Simulation summary

hybrid DFT (HSE06) predicts that the point defect Ta$_{\mathrm{Si}}$ in silicon (charge 0, spin 1/2, about D2d symmetry, nucleus: Ta with 4 Si at 2.51 Å, part of the defect and with the most spin) (remark: transition-metal guests' couplings missed their lab check; much of the isotropic part may be the PAW potential's error; the PAW potential made test molecules' isotropic parts too large; the orbital term is left out, and may be large; the isotropic part lacks core polarization; in a test radical the isotropic part was over 25% off the all-electron value) has an isotropic ¹⁸¹Ta hyperfine coupling a of -87.4 MHz.